First-principles data

According to DFT (r2SCAN), an O atom (of a hydroxyl; neighbours Zn at 2.09 Å (which has 5 O), In at 2.18 Å (6 O), In at 2.34 Å (6 O); H at 0.994 Å; 0.99 Å from the defect) at interstitial H (charge +1; as a hydroxyl; nearest metals Zn at 2.3 Å, In at 2.6 Å, In at 2.6 Å, Zn at 2.6 Å and In at 3.0 Å) in amorphous In-Ga-Zn oxide (In:Ga:Zn = 4:2:3) (remark: not checked against measurements; a learned potential made the glass; the structure isn't a minimum in HSE06; includes a lasting rearrangement of the glass; without the cell's charged background, about 0.2 eV higher per unit of positive charge; with the core hole its sign may differ) has an initial-state O 1s binding-energy shift (relative to its element's mean in the defect-free film) of 0.53 eV and an initial-state O 1s binding-energy shift (relative to the same atom without the defect) of 0.62 eV.
According to DFT (r2SCAN), an O atom (bonded to 1 In, 1 Ga and 2 Zn; to 2 In, 1 Ga and 1 Zn without the defect; 3.93 Å from the defect) at an O vacancy holding one H (charge +1; as H on metal; the missing O was bonded to 3 In; nearest metals In at 2.0 Å, In at 2.1 Å, In at 2.3 Å, Zn at 3.1 Å and In at 3.1 Å) in amorphous InGaZnO₄ (a-InGaZnO₄) (remark: not checked against measurements; a learned potential made the glass; without the cell's charged background, about 0.2 eV higher per unit of positive charge; with the core hole its sign may differ) has an initial-state O 1s binding-energy shift (relative to its element's mean in the defect-free film) of 0.05 eV and an initial-state O 1s binding-energy shift (relative to the same atom without the defect) of 0.01 eV.
According to DFT (r2SCAN), an O atom (bonded to 4 In; 3.11 Å from the defect) at interstitial H (charge +1; as a hydroxyl; nearest metals Zn at 2.4 Å, In at 2.6 Å, Ga at 2.6 Å, In at 2.8 Å and In at 3.1 Å) in a-In–Ga–Zn–O with cation ratio In:Ga:Zn = 5:1:3 (remark: not checked against measurements; a learned potential made the glass; without the cell's charged background, about 0.2 eV higher per unit of positive charge; with the core hole its sign may differ) has an initial-state O 1s binding-energy shift (relative to its element's mean in the defect-free film) of 0.32 eV and an initial-state O 1s binding-energy shift (relative to the same atom without the defect) of 0.11 eV.
At the DFT (r2SCAN) level, an O atom (of a hydroxyl; neighbours Zn at 2.02 Å (which has 4 O), Zn at 2.04 Å (4 O), Zn at 2.20 Å (5 O); H at 0.972 Å; 0.97 Å from the defect) at interstitial H (charge +1; as a hydroxyl; nearest metals Zn at 2.4 Å, Zn at 2.4 Å, Zn at 2.6 Å, Zn at 2.7 Å and Zn at 2.7 Å) in a-InZnO (In:Zn = 1:5) (remark: not checked against measurements; a learned potential made the glass; without the cell's charged background, about 0.2 eV higher per unit of positive charge; with the core hole its sign may differ) shows an initial-state O 1s binding-energy shift (relative to its element's mean in the defect-free film) of 1.07 eV and an initial-state O 1s binding-energy shift (relative to the same atom without the defect) of 1.57 eV.
According to DFT (r2SCAN), an O atom (neighbours Ga at 1.88 Å (which has 4 O), In at 2.06 Å (6 O), In at 2.10 Å (5 O)) in amorphous In-Ga oxide (In:Ga = 3:1) (defect-free, quenched sample 4) (remark: not checked against measurements; a learned potential made the glass) has an initial-state O 1s binding-energy shift (relative to its element's mean in the defect-free film) of 0.34 eV.
At the DFT (r2SCAN) level, an O atom (bonded to 1 In and 3 Zn; 2.68 Å from the defect) at an O vacancy (charge 0; the missing O was bonded to 1 In, 1 Ga and 2 Zn; nearest metals Ga at 1.7 Å, In at 1.9 Å, Zn at 2.4 Å, Zn at 2.9 Å and Zn at 2.9 Å) in a-In–Ga–Zn–O with cation ratio In:Ga:Zn = 3:1:2 (remark: not checked against measurements; a learned potential made the glass; includes a lasting rearrangement of the glass; with the core hole its sign may differ) shows an initial-state O 1s binding-energy shift (relative to its element's mean in the defect-free film) of 0.44 eV and an initial-state O 1s binding-energy shift (relative to the same atom without the defect) of 0.14 eV.
According to DFT (r2SCAN), an O atom (bonded to 4 In; 3.77 Å from the defect) at an O vacancy holding two H (charge +2; as one H on metal and a hydroxyl; the missing O was bonded to 4 In; nearest metals In at 1.9 Å, In at 2.2 Å, In at 2.3 Å, In at 2.5 Å and In at 3.7 Å) in amorphous In₂O₃ (a-In₂O₃) (remark: not checked against measurements; a learned potential made the glass; without the cell's charged background, about 0.2 eV higher per unit of positive charge; with the core hole its sign may differ) has an initial-state O 1s binding-energy shift (relative to its element's mean in the defect-free film) of 0.20 eV and an initial-state O 1s binding-energy shift (relative to the same atom without the defect) of 0.05 eV.
According to DFT (r2SCAN), an O atom (bonded to 1 Ga and 2 Zn; 2.92 Å from the defect) at an O vacancy holding one H (charge -1; as H on metal; the missing O was bonded to 2 Ga and 1 Zn; nearest metals Ga at 1.6 Å, Ga at 1.7 Å, Zn at 2.1 Å, Zn at 2.6 Å and Zn at 3.5 Å) in a-GaZnO (Ga:Zn = 1:2) (remark: not checked against measurements; a learned potential made the glass; metals trap two of the electrons, and in HSE06 such forms are almost never as stable as charge +1; without the cell's charged background, about 0.2 eV higher per unit of positive charge; with the core hole its sign may differ) has an initial-state O 1s binding-energy shift (relative to its element's mean in the defect-free film) of -0.33 eV and an initial-state O 1s binding-energy shift (relative to the same atom without the defect) of -0.07 eV.
At the DFT (r2SCAN) level, an O atom (bonded to 1 In and 2 Ga; 3.21 Å from the defect) at an O vacancy (charge 0; the missing O was bonded to 2 In and 1 Ga; nearest metals Ga at 1.6 Å, In at 1.9 Å, In at 2.4 Å, Ga at 3.0 Å and Ga at 3.4 Å) in amorphous In-Ga oxide (In:Ga = 1:2) (remark: not checked against measurements; a learned potential made the glass; with the core hole its sign may differ) shows an initial-state O 1s binding-energy shift (relative to its element's mean in the defect-free film) of 0.20 eV and an initial-state O 1s binding-energy shift (relative to the same atom without the defect) of -0.29 eV.
At the DFT (r2SCAN) level, an O atom (bonded to 3 Ga; 3.04 Å from the defect) at an O vacancy (charge 0; the missing O was bonded to 1 In and 1 Ga; nearest metals Ga at 1.6 Å, In at 1.7 Å, Ga at 2.8 Å, Zn at 3.0 Å and Ga at 3.7 Å) in a-In–Ga–Zn–O with cation ratio In:Ga:Zn = 1:4:1 (remark: not checked against measurements; a learned potential made the glass; with the core hole its sign may differ) shows an initial-state O 1s binding-energy shift (relative to its element's mean in the defect-free film) of -0.44 eV and an initial-state O 1s binding-energy shift (relative to the same atom without the defect) of 0.10 eV.
At the DFT (r2SCAN) level, an O atom (bonded to 3 In; 3.37 Å from the defect) at an O vacancy (charge 0; the missing O was bonded to 3 In and 1 Ga; nearest metals Ga at 1.8 Å, In at 2.0 Å, In at 2.4 Å, In at 2.5 Å and Ga at 3.5 Å) in a-In–Ga–Zn–O with cation ratio In:Ga:Zn = 2:1:2 (remark: not checked against measurements; a learned potential made the glass; with the core hole its sign may differ) shows an initial-state O 1s binding-energy shift (relative to its element's mean in the defect-free film) of 0.07 eV and an initial-state O 1s binding-energy shift (relative to the same atom without the defect) of 0.22 eV.
At the DFT (r2SCAN) level, an O atom (bonded to 3 Ga; 3.51 Å from the defect) at interstitial H (charge -1; as a hydroxyl; nearest metals Ga at 2.4 Å, Zn at 2.4 Å, Ga at 2.7 Å, Ga at 2.8 Å and Ga at 2.8 Å) in amorphous Ga-Zn oxide (Ga:Zn = 1:1) (remark: not checked against measurements; a learned potential made the glass; metals trap two of the electrons, and in HSE06 such forms are almost never as stable as charge +1; includes a lasting rearrangement of the glass; without the cell's charged background, about 0.2 eV higher per unit of positive charge; with the core hole its sign may differ) shows an initial-state O 1s binding-energy shift (relative to its element's mean in the defect-free film) of 0.04 eV and an initial-state O 1s binding-energy shift (relative to the same atom without the defect) of 0.11 eV.
According to DFT (r2SCAN), an O atom (bonded to 4 Zn; 3.02 Å from the defect) at interstitial H (charge -1; as a hydroxyl; nearest metals Zn at 2.5 Å, Zn at 2.6 Å, In at 2.7 Å, Ga at 3.0 Å and Zn at 3.0 Å) in a-In–Ga–Zn–O with cation ratio In:Ga:Zn = 1:3:6 (remark: not checked against measurements; a learned potential made the glass; it may ionize in a larger cell; metals trap two of the electrons, and in HSE06 such forms are almost never as stable as charge +1; includes a lasting rearrangement of the glass; without the cell's charged background, about 0.2 eV higher per unit of positive charge; with the core hole its sign may differ) has an initial-state O 1s binding-energy shift (relative to its element's mean in the defect-free film) of -0.24 eV and an initial-state O 1s binding-energy shift (relative to the same atom without the defect) of 0.02 eV.
At the DFT (r2SCAN) level, an O atom (bonded to 1 In, 2 Ga and 1 Zn; 2.81 Å from the defect) at interstitial H (charge -1; as H on metal; nearest metals Zn at 1.6 Å, In at 1.9 Å, Ga at 2.8 Å, In at 2.9 Å and In at 2.9 Å) in a-In–Ga–Zn–O with cation ratio In:Ga:Zn = 1:2:1 (remark: not checked against measurements; a learned potential made the glass; usually not the lowest form at this charge; without the cell's charged background, about 0.2 eV higher per unit of positive charge; with the core hole its sign may differ) shows an initial-state O 1s binding-energy shift (relative to its element's mean in the defect-free film) of -0.06 eV and an initial-state O 1s binding-energy shift (relative to the same atom without the defect) of -0.13 eV.
According to DFT (r2SCAN), an O atom (bonded to 3 In; 3.10 Å from the defect) at interstitial H (charge -1; as H on metal; nearest metals Ga at 1.6 Å, In at 2.2 Å, Ga at 3.0 Å, Zn at 3.0 Å and Ga at 3.3 Å) in a-In–Ga–Zn–O with cation ratio In:Ga:Zn = 2:3:1 (remark: not checked against measurements; a learned potential made the glass; usually not the lowest form at this charge; includes a lasting rearrangement of the glass; without the cell's charged background, about 0.2 eV higher per unit of positive charge; with the core hole its sign may differ) has an initial-state O 1s binding-energy shift (relative to its element's mean in the defect-free film) of -0.26 eV and an initial-state O 1s binding-energy shift (relative to the same atom without the defect) of 0.13 eV.
At the DFT (r2SCAN) level, an O atom (bonded to 2 In and 2 Zn; 3.04 Å from the defect) at an O vacancy (charge 0; the missing O was bonded to 3 In; nearest metals In at 1.3 Å, In at 2.2 Å, In at 3.0 Å, Zn at 3.3 Å and In at 3.3 Å) in a-In–Ga–Zn–O with cation ratio In:Ga:Zn = 5:1:6 (remark: not checked against measurements; a learned potential made the glass; includes a lasting rearrangement of the glass; with the core hole its sign may differ) shows an initial-state O 1s binding-energy shift (relative to its element's mean in the defect-free film) of 0.02 eV and an initial-state O 1s binding-energy shift (relative to the same atom without the defect) of 0.01 eV.
According to DFT (r2SCAN), an O atom (bonded to 1 Ga and 2 Zn; to 1 Ga and 3 Zn without the defect; 3.51 Å from the defect) at an O vacancy holding one H (charge -1; as H on metal; the missing O was bonded to 4 Zn; nearest metals Zn at 1.5 Å, Zn at 1.7 Å, In at 2.1 Å, Zn at 2.7 Å and Zn at 3.3 Å) in a-In–Ga–Zn–O with cation ratio In:Ga:Zn = 1:1:4 (remark: not checked against measurements; a learned potential made the glass; it may ionize in a larger cell; metals trap two of the electrons, and in HSE06 such forms are almost never as stable as charge +1; without the cell's charged background, about 0.2 eV higher per unit of positive charge; with the core hole its sign may differ) has an initial-state O 1s binding-energy shift (relative to its element's mean in the defect-free film) of 0.14 eV and an initial-state O 1s binding-energy shift (relative to the same atom without the defect) of -0.67 eV.
At the DFT (r2SCAN) level, an O atom (bonded to 3 Ga; 2.24 Å from the defect) at an O vacancy holding one H (charge +1; as H on metal; the missing O was bonded to 4 Ga; nearest metals Ga at 1.8 Å, Ga at 2.1 Å, Ga at 2.2 Å, Ga at 2.3 Å and Ga at 3.4 Å) in amorphous Ga₂O₃ (a-Ga₂O₃) (remark: not checked against measurements; a learned potential made the glass; without the cell's charged background, about 0.2 eV higher per unit of positive charge; with the core hole its sign may differ) shows an initial-state O 1s binding-energy shift (relative to its element's mean in the defect-free film) of 0.78 eV and an initial-state O 1s binding-energy shift (relative to the same atom without the defect) of 0.48 eV.
At the DFT (r2SCAN) level, an O atom (bonded to 1 Ga and 2 Zn; 3.15 Å from the defect) at an O vacancy (charge 0; the missing O was bonded to 1 Ga and 2 Zn; nearest metals Zn at 1.3 Å, Ga at 1.8 Å, Zn at 2.8 Å, Ga at 3.0 Å and Zn at 3.1 Å) in a-GaZnO (Ga:Zn = 2:1) (remark: not checked against measurements; a learned potential made the glass; includes a lasting rearrangement of the glass; with the core hole its sign may differ) shows an initial-state O 1s binding-energy shift (relative to its element's mean in the defect-free film) of -0.24 eV and an initial-state O 1s binding-energy shift (relative to the same atom without the defect) of 0.19 eV.
According to DFT (r2SCAN), an O atom (bonded to 1 Ga and 3 Zn; 3.18 Å from the defect) at an O vacancy holding one H (charge -1; as H on metal; the missing O was bonded to 4 Zn; nearest metals Zn at 1.8 Å, Zn at 1.8 Å, Zn at 2.2 Å, Zn at 2.7 Å and Zn at 3.3 Å) in a-GaZnO (Ga:Zn = 1:5) (remark: not checked against measurements; a learned potential made the glass; metals trap two of the electrons, and in HSE06 such forms are almost never as stable as charge +1; without the cell's charged background, about 0.2 eV higher per unit of positive charge; with the core hole its sign may differ) has an initial-state O 1s binding-energy shift (relative to its element's mean in the defect-free film) of 0.44 eV and an initial-state O 1s binding-energy shift (relative to the same atom without the defect) of 0.26 eV.
At the DFT (r2SCAN) level, an O atom (neighbours Ga at 1.89 Å (which has 4 O), Ga at 2.09 Å (5 O), In at 2.16 Å (6 O), In at 2.21 Å (5 O)) in a-InGaO (In:Ga = 1:1) (pristine structure from quench run 3) (remark: not checked against measurements; a learned potential made the glass) shows an initial-state O 1s binding-energy shift (relative to its element's mean in the defect-free film) of 0.47 eV.
At the DFT (r2SCAN) level, an O atom (bonded to 2 In and 1 Zn; 3.45 Å from the defect) at an O vacancy (charge +2; the missing O was bonded to 2 In and 1 Ga; nearest metals In at 2.2 Å, Ga at 2.5 Å, In at 2.5 Å, Zn at 3.4 Å and In at 3.9 Å) in a-In–Ga–Zn–O with cation ratio In:Ga:Zn = 1:1:2 (remark: not checked against measurements; a learned potential made the glass; includes a lasting rearrangement of the glass; without the cell's charged background, about 0.2 eV higher per unit of positive charge; with the core hole its sign may differ) shows an initial-state O 1s binding-energy shift (relative to its element's mean in the defect-free film) of 0.09 eV and an initial-state O 1s binding-energy shift (relative to the same atom without the defect) of 0.38 eV.
According to DFT (r2SCAN), an O atom (bonded to 2 In and 1 Ga; 2.56 Å from the defect) at an O vacancy holding one H (charge -1; as H on metal; the missing O was bonded to 3 In; nearest metals In at 1.8 Å, In at 1.9 Å, In at 2.1 Å, Ga at 3.5 Å and In at 3.7 Å) in a-In–Ga–Zn–O with cation ratio In:Ga:Zn = 3:1:1 (remark: not checked against measurements; a learned potential made the glass; it may ionize in a larger cell; metals trap two of the electrons, and in HSE06 such forms are almost never as stable as charge +1; without the cell's charged background, about 0.2 eV higher per unit of positive charge; with the core hole its sign may differ) has an initial-state O 1s binding-energy shift (relative to its element's mean in the defect-free film) of 0.06 eV and an initial-state O 1s binding-energy shift (relative to the same atom without the defect) of 0.00 eV.
At the DFT (r2SCAN) level, an O atom (bonded to 3 In and 1 Zn; 3.30 Å from the defect) at interstitial H (charge -1; as H on metal; nearest metals In at 1.8 Å, In at 2.1 Å, In at 2.7 Å, Zn at 3.1 Å and Zn at 3.4 Å) in amorphous In-Zn oxide (In:Zn = 2:1) (remark: not checked against measurements; a learned potential made the glass; usually not the lowest form at this charge; without the cell's charged background, about 0.2 eV higher per unit of positive charge; with the core hole its sign may differ) shows an initial-state O 1s binding-energy shift (relative to its element's mean in the defect-free film) of 0.15 eV and an initial-state O 1s binding-energy shift (relative to the same atom without the defect) of 0.18 eV.